First-principles data

IrRu3 (Pm-3m, no. 221)
functional: DFT (PBEsol)
density of states within about 0.2 eV of the Fermi level: 0.944 states/eV per atom
mean Fermi velocity: 6.260 10⁵ m/s
Drude plasma energy (mean over directions): 9.730 eV
resistivity times mean free path, ρλ (mean over directions): 4.134 10⁻¹⁶ Ω m²

Ti3Nb2Au (P4/mmm, no. 123)
functional: HSE06 hybrid DFT
density of states within about 0.2 eV of the Fermi level: 1.075 states/eV per atom